First-principles data

Calculations on the band of the Ge-H stretch of GeH bonded to three Si (one mode per cell) at the reacting site after the step SiH2Cl2(g) → SiHCl2* + H* (at neighbouring atoms of two dimers in one row (bare Ge and bare Ge)) on clean Si(001)-2×1 (2.4 nm² cell) with GGA-PBEsol (remark: the product may have lower forms) yield an average bond length for the stretching mode of 1.549 Å.
With r2SCAN on HSE06 geometries, we obtain for a vacancy of Zn next to interstitial H in InGaZnO4 in P2/m (Ga and Zn ordered in rows, charge 0, spin 1/2, about C1 symmetry, nucleus: O with 1 Ga at 1.89 Å and 1 Zn at 2.00 Å, with the most spin) (remark: this charge is never the stable one) a ¹⁷O nuclear quadrupole coupling e²Qq/h of -12.6 MHz and a N↑ − N↓ in the atom's Voronoi cell of 0.784 electrons.
With HSE, we obtain for a Cr substitutional in Ge a dNN(Cr–Ge) at q = 0 of 2.47 Å, a Δr(Cr) from the lattice site, q = 0 of 0.15 Å, a dNN(Cr–Ge) at q = -1 of 2.44 Å and a Δr(Cr) from the lattice site, q = -1 of 0.04 Å.
With GGA-PBEsol, we obtain for platinum cluster (n = 2) on a bare alpha-phase Al2O3(0001) substrate (no chemical reaction with the support) (remark: the same calculation in r2SCAN+rVV10 missed its lab check; the flat form isn't level) an energy of the heaped or upright form less the flat-lying form of 0.73 eV.
Calculations on CH4 on GaN(0001) where each top Ga atom carries either NH2 (three in four) or NH3 (one in four) (associative (non-dissociative) adsorption at 0.95 nm⁻²) with RPBE-D3//r2SCAN+rVV10 (remark: not checked against measurements; the slab has an unscreened polarization field) yield an energy of adsorption, negative when adsorption is favorable of -0.15 eV.
Calculations on the band of the rock of CH3 bonded to Si (the 2nd highest in wavenumber of 4 such; one mode per cell) at the reacting site after the step O-H* + SiMe3Cl → O-SiMe2Cl* + CH4 on hydroxylated α-cristobalite SiO2(101) (single silanols, 4.9 OH/nm²) (1.6 nm² surface cell) with r2SCAN+rVV10 (remark: such values missed their lab check in r2SCAN+rVV10; the product may have lower forms) yield a harmonic vibrational frequency of 832 1/cm.
Calculations on the dissociation step *Ti(C6H6)(NH2) → *Ti(NH2) + *C6H6 on the (100) facet of TiN terminated by both N and Ti with harmonic transition-state theory on RPBE//rev-vdW-DF2 yield a log10(kf/s⁻¹) at 200 °C of -5.1, a log10(kf/s⁻¹) at 300 °C of -1.8, a log10(kf/s⁻¹) at 400 °C of 0.6 and a log10 of the backward rate constant in site⁻¹ s⁻¹ at 300 °C and unit coverages of 11.2.
Calculations on ZrO2:Cd (Pca2₁, 3.12% cation-site substitution, 1.56% of O sites vacant for charge balance) (cell relaxed to zero stress, single Zr31CdO63 SQS, all units switched together via the tetragonal structure) with r2SCAN+rVV10 yield a saddle-point volume per cation site of 34.05 Å3 and a calculated band gap Eg (at the transition state) of 4.0 eV.
With ωB97M-V//ωB97X-D3(BJ), we obtain for the gas-phase dissociation SiH2MeCl⁻ → SiH2Me⁻ + Cl (remark: not checked against measurements; the ion is at best metastable) a D(0 K) of 3.11 eV.
Calculations on AlMe2(OiPr) adsorbed on bare W(110) (associative (non-dissociative) adsorption at 0.88 nm⁻²) with r2SCAN+rVV10 (remark: at best metastable, as a reacted form is lower in r2SCAN+rVV10) yield a net QTAIM charge of the adsorbate of 0.01 e and a Δφ upon adsorption of -0.86 eV.
Calculations on P on Si's site next to interstitial N in 4H-SiC in P63mc (4H polytype, charge +1, spin 1/2, on the quasi-cubic site of Si, about C1 symmetry) with DD-PBE0 on HSE06 geometries yield a sum of C atomic spin populations of 0.80 electrons, a sum of N atomic spin populations of 0.08 electrons, a sum of P atomic spin populations of 0.01 electrons and a sum of Si atomic spin populations of 0.11 electrons.
With HSE, we obtain for tungsten on the gallium site with added hydrogen near the interface of a-Al2O3 on a-InGaZnO4 (0.5 Å from interface 1 on the amorphous InGaZnO4 side) (remark: one site in one model; includes a wider rearrangement of the stack; the passivant doesn't stay bonded at the defect; not checked against measurements) a binding energy of H relative to interstitial H at 4.7 Å into the amorphous InGaZnO4, positive for bound, EF at the a-InGaZnO4 VBM of -1.16 eV, a binding energy (positive if bound) relative to interstitial H 4.7 Å into the amorphous InGaZnO4, Fermi level at mid-gap of amorphous InGaZnO4 of -1.16 eV and an Eb(H) referenced to H interstitial 4.7 Å inside a-InGaZnO4, bound > 0, EF = EC of a-InGaZnO4 of -1.16 eV.